alpha-Al2O3 (space group #167), Hf dopant on an Al site complexed with a Mg dopant on an Al site, charge -1, spin 1/2, about C3 symmetry, nucleus: Al with 6 O at 1.86 to 1.99 Å, 3.73 Å from the atom with the most spin; HSE06 hybrid DFT (remark: the isotropic part lacks core polarization); principal ²⁷Al hyperfine value (smallest in size): 0.16 MHz; principal ²⁷Al hyperfine value (middle in size): 0.16 MHz; principal ²⁷Al hyperfine value (largest in size): 3.64 MHz
wurtzite AlN, W dopant on an Al site, charge +2, spin 1/2, about Cs symmetry, nucleus: Al with 4 N at 1.86 to 1.94 Å, 3.08 Å from the atom with the most spin; HSE06 hybrid DFT (remark: the isotropic part lacks core polarization); principal ²⁷Al hyperfine value (smallest in size): 36.7 MHz; principal ²⁷Al hyperfine value (middle in size): 37.3 MHz; principal ²⁷Al hyperfine value (largest in size): 43.9 MHz